formula; symmetry; theory; calculated E_g [eV]
aluminum thiophosphate (AlPS4); P222, No. 16; HSE06; 3.67